First-principles data

Formula & Case & Theory & Remark & Quadrupole coupling C_Q of ¹⁷O [MHz] \\
\hline
non-crystalline In–Ga–Zn oxide with [In]:[Ga]:[Zn] = 4:2:3 & O atom (bonded to 2 In and 1 Ga; 3.27 Å from the defect) at interstitial H (charge -1; as a hydroxyl; nearest metals Zn at 2.4 Å, Zn at 2.6 Å, Ga at 2.7 Å, In at 2.8 Å and In at 2.8 Å) & HSE06 on r2SCAN geometries & such values missed their lab check; a learned potential made the glass; metals trap two of the electrons, and in HSE06 such forms are almost never as stable as charge +1 & 5.29 \\